Calculated properties

YIr [Pnma] | r²SCAN | average QTAIM charge of Y 1.68 e | average QTAIM charge of Ir -1.68 e
Zr5CoPb3 [P63/mcm] | r²SCAN | average QTAIM charge of Zr 1.19 e | average QTAIM charge of Co -1.49 e | average QTAIM charge of Pb -1.48 e
W4BeB3 [Pmm2] | r²SCAN | Re(ε) at 633 nm -4.8 | Im(ε) at 633 nm 19
TiCoNi2 [P4/mmm] | r²SCAN | principal EFG component V_zz at the Ti site 0.00 ×10²¹ V/m² | principal EFG component V_zz at the Co site -1.48 ×10²¹ V/m² | EFG asymmetry parameter η at the Co site 0.00 | modulus of the cobalt nuclear quadrupole coupling e²Qq/h 15.0 MHz | highest pure quadrupole resonance frequency of cobalt 3.22 MHz | principal EFG component V_zz at the Ni site 1.65 ×10²¹ V/m²
ThUO4 [R-3m] | r2SCAN+U | U magnetic moment 1.73 μB
Li8As2Se [Immm] | r²SCAN | formation enthalpy -0.9 eV per atom
CrMnCo2 [P4/mmm] | r²SCAN | Re(ε) at 633 nm 8.9 | Im(ε) at 633 nm 20
KNpCl6 [R-3] | r2SCAN+rVV10 | average Bader volume of K 23.4 Å³ | average Bader volume of Np 16.8 Å³ | average Bader volume of Cl 30.9 Å³
NaBe2(BO3)F2 [C2] | r2SCAN shifted to the HSE06 gap | static index of refraction (electronic only) 1.45 | high-frequency dielectric constant 2.10 | RI at 589 nm 1.46 | static electronic birefringence 0.053 | optical anisotropy Δn (589 nm) 0.055 | Abbe no. 97
Mg2Cu3 [Cmce] | r²SCAN | width of the hyperbolic region 0.00 eV | mean imaginary part of the interband dielectric function from 800 to 2500 nm 43
Tl2BaTa2O7 [I4/mmm] | HSE | calculated minimum direct band gap 3.60 eV | calculated E_g^SOC 2.98 eV | calculated lowest direct energy gap with spin–orbit effects 3.57 eV
Sr2Ir4ZnGe3 [P-4m2] | r²SCAN | elastic modulus c11 209 GPa | elastic modulus c12 90.5 GPa | elastic modulus c13 110 GPa | elastic modulus c33 196 GPa | elastic modulus c44 55.7 GPa | elastic modulus c66 62.3 GPa
Rb2Li14Pd3O14 [Immm] | r2SCAN shifted to the HSE06 gap | optical absorption edge at 1 μm⁻¹ (direct transitions only) 2.95 eV | calculated absorption threshold measured from the band-gap energy 0.12 eV | optical absorption edge at 10 μm⁻¹ (direct transitions only) 3.72 eV | direct absorption coefficient at 589 nm 0.00 per μm | η_max of an ideal 0.5 μm thick solar cell (direct transitions only) 4.7 %
LiBaPuS3 [Cmcm] | r²SCAN | electron effective mass m_e* along the a direction 3.8 m_0 | electron effective mass along b 35 m_0
Ba4RhSb [C2/c] | r²SCAN | intraband plasma frequency 1.56 eV | RMS Fermi velocity 2.51 ×10⁵ m/s | figure of merit ρ_0λ 57.7 ×10⁻¹⁶ Ω m² | minimum plasma frequency 1.22 eV | maximum plasma frequency 2.06 eV | figure of merit ρλ along the optimal transport axis 39.7 ×10⁻¹⁶ Ω m²
δ-GeS2 | r2SCAN+rVV10 | electron effective mass in the ab plane 0.63 m_0 | electron mass parallel to the c-axis 1.3 m_0
PtInF6 [C2/m] | r2SCAN+rVV10 shifted to the HSE06 gap | refractive index n_b at 589 nm 1.62 | principal refractive index at 589 nm (43° from a) 1.74 | refractive index at 28° from [001] at a wavelength of 589 nm 1.75
Rb2Ho2HfS6 [C2/m] | r2SCAN+rVV10 (remark: 4f levels left out) | calculated electronic band gap 2.4 eV
AgCuS [Fddd] | r²SCAN | principal EFG component V_zz at the S site 4.31 ×10²¹ V/m² | EFG asymmetry parameter η at the S site 0.31 | modulus of the sulfur nuclear quadrupole coupling e²Qq/h 7.24 MHz | highest pure quadrupole resonance frequency of sulfur 3.68 MHz
CoRh6Pt2 [C2/m] | r²SCAN | modulus of the Co atomic spin moment with SO coupling 2.27 μB | modulus of the Rh atomic spin moment with SO coupling 0.32 μB
Y5InSn2 [I4/mcm] | r²SCAN | bulk modulus B_0 57 GPa
V3Te4 [C2/m] | r²SCAN | calculated density 6.42 g cm⁻³
Cs2KSbBr6 [P21/c] | r2SCAN+rVV10 | number of 5p electrons per cesium atom in filled states 6.0 | barycentre of the filled part of the Cs 5p band referenced to the valence band edge E_v -7.11 eV | number of 3p electrons per potassium atom in filled states 6.0 | barycentre of the filled part of the K 3p band referenced to the valence band edge E_v -12.47 eV | number of 5s electrons per antimony atom in filled states 2.0 | barycentre of the filled part of the Sb 5s band referenced to the valence band edge E_v -7.28 eV
SrInGe [Pnma] | r²SCAN | interband imaginary permittivity ε″ at 0.5 eV 21 | interband imaginary permittivity ε″ at 0.75 eV 25 | interband imaginary permittivity ε″ at 1 eV 17 | interband imaginary permittivity ε″ at 1.25 eV 21 | interband imaginary permittivity ε″ at 1.5 eV 20 | interband imaginary permittivity ε″ at 2 eV 21